Crystal & Symmetry & Case & Method & Remark & Result \\
\hline
tetragonal Mo₂RuNi & P4/mmm & - & HSE & - & electronic DOS in a window of about ±0.2 eV centered on the Fermi energy 0.455 states/eV per atom; average band velocity magnitude at EF 6.897 10⁵ m/s; arithmetic mean of the Voigt and Reuss shear moduli 134.1 GPa; E_VRH 348.9 GPa; C11 389.8 GPa; C12 279.6 GPa \\
tetragonal Sc₃RuAg₂ & P4/mmm & +2% [001] uniaxial strain & WC & - & electronic DOS in a window of about ±0.2 eV centered on the Fermi energy 0.746 states/eV per atom \\
rhombohedral Sn₂Ge₅C & R3m & - & HSE & - & electronic DOS in a window of about ±0.2 eV centered on the Fermi energy 0.197 states/eV per atom \\
tetragonal ordered K₀.₅Na₀.₅GaSi & P4mm & constrained to the KNaAl₂Si₂ lattice & LAK & doubtful & electronic DOS in a window of about ±0.2 eV centered on the Fermi energy 0.128 states/eV per atom \\
YZnCuSi2 & I-4m2 & - & HSE & - & electronic DOS in a window of about ±0.2 eV centered on the Fermi energy 0.234 states/eV per atom; arithmetic mean of the Voigt and Reuss shear moduli 57.79 GPa; E_VRH 146.2 GPa; C11 185.6 GPa; C12 42.71 GPa; C13 74.40 GPa \\
cubic ScNbRuFe & F4̄3m & - & HSE & - & electronic DOS in a window of about ±0.2 eV centered on the Fermi energy 0.162 states/eV per atom; average band velocity magnitude at EF 4.958 10⁵ m/s; arithmetic mean of the Voigt and Reuss shear moduli 113.9 GPa; E_VRH 286.3 GPa; C11 391.8 GPa; C12 98.57 GPa \\
orthorhombic Ir₂NiCuAl₄ & Cmmm & - & vdW-DF2 & - & electronic DOS in a window of about ±0.2 eV centered on the Fermi energy 0.344 states/eV per atom \\
tetragonal TaNbCrRu & P4mm & - & BEEF-vdW & - & electronic DOS in a window of about ±0.2 eV centered on the Fermi energy 0.429 states/eV per atom; average band velocity magnitude at EF 3.620 10⁵ m/s \\